{"formula": "(10-14) surface of NiCl2 with one extra NiCl2 unit", "case": "reaction Ni* + NH3(g) → Ni(NH3)* at the added Ni atom (originally bonded to 4 Cl), 1.44 nm² supercell", "xc": "HSE06-D3(BJ)//r2SCAN+rVV10", "remark": "not checked against measurements", "reaction energy of the ligand's uptake [eV]": -1.69}
{"formula": "Si(100)-(2×1):H with one H per dimer atom", "case": "reaction Si-H* + BCl3 → Si-Cl* + BHCl2, surface cell area 1.18 nm²", "xc": "r2SCAN+rVV10", "r(Si–Cl) for the bond formed, product structure [Å]": 2.08}
{"formula": "perovskite KTaO3", "case": "(001) film at -3% biaxial strain, space group P4mm, pseudocubic axes a ≤ b", "xc": "PBEsol", "remark": "the same calculation in PBEsol on the r2SCAN+rVV10 structure missed its lab check; functionals give different space groups", "ε∞ along a": 5.13, "high-frequency dielectric constant along b": 5.13, "ε∞ along c": 4.53}
{"formula": "gas-phase dissociation Zn(OH)(hfac)⁺ → Zn(OH)⁺ + hfac", "case": "hfac: hexafluoroacetylacetonato", "xc": "ωB97M-V//ωB97X-D3(BJ)", "remark": "not checked against measurements", "energy change on dissociation at 0 K [eV]": 3.07}
{"formula": "amorphous form of InGaZnO4", "case": "Zn atom (bonded to 4 O; 3.76 Å from the defect) at interstitial H (charge -1; as H on metal; nearest metals In at 1.9 Å, In at 1.9 Å, Ga at 2.8 Å, Ga at 2.8 Å and Zn at 3.2 Å)", "xc": "HSE06 on r2SCAN geometries", "remark": "such values missed their lab check; a learned potential made the glass; usually not the lowest form at this charge; includes a lasting rearrangement of the glass", "zinc-67 quadrupolar coupling C_Q [MHz]": 33.8}
{"formula": "amorphous oxide with a metal composition of In:Ga:Zn = 3:2:1", "case": "O atom (bonded to 1 In and 2 Ga at 1.86 to 2.13 Å), quenched, defect-free, sample ID 2", "xc": "r2SCAN", "remark": "such values missed their lab check; a learned potential made the glass", "¹⁷O quadrupole coupling constant (C_Q) [MHz]": 6.29, "η (EFG)": 0.59}
{"formula": "wurtzite GaN with 20.8% B on the cation sublattice", "case": "unstressed single-domain crystal, disorder represented by a single Ga38B10N48 quasirandom cell", "xc": "HSE06", "remark": "the same calculation in r2SCAN+rVV10 missed its lab check; functionals disagree widely", "piezoelectric modulus d33 [pm/V]": 1.0, "effective thin-film piezoelectric constant d33,f, clamped in plane, along c [pm/V]": 0.51}
{"formula": "Hacac adsorbed on Al/Rh-terminated RhAl(110)", "case": "Hacac: acetylacetone (enol)", "xc": "optB88-vdW//rev-vdW-DF2", "remark": "the same calculation in rev-vdW-DF2 missed its lab check on binding energies", "harmonic free energy of adsorption at 10 Pa and 200 °C [eV]": 0.32, "harmonic free energy of adsorption at 10 Pa and 300 °C [eV]": 0.65, "harmonic free energy of adsorption at 10 Pa and 400 °C [eV]": 0.96}